* Ge$_{7}$Si$_{25}$ (P1): DFT-r2SCAN mass density 3.04 g cm⁻³, decomposition energy (negative if stable) 6 meV atom⁻¹, cohesive energy (E$_{coh}$) 4.49 eV per atom